First-principles data

O diffusion along the coherent interface of Cu(111) with two sheets of h-BN (matched at 1:1 surface cells, rotated by 0°, BN strained by 0.7% and 0.7%) was studied in rev-vdW-DF2 (remark: the same calculation in r2SCAN missed its lab check; an idealized interface), where its interstitial O migration energy along [-101] equals 0.60 eV and its interstitial O migration energy along [1-21] equals 0.60 eV. Within DFT (PBEsol), grain boundary diffusion of O in bcc Nb along the Σ3(112)[1-10] symmetric tilt boundary (remark: the same calculation in r2SCAN missed its lab check) is found to have an interstitial O migration energy along [1-10] of 1.53 eV and an interstitial O migration energy along [11-1] of 1.53 eV.